Computed values

crystal	space group	method	volume [Å3/atom]
Hf<sub>2</sub>FeIn	P4/mmm, no. 123	LDA	17.5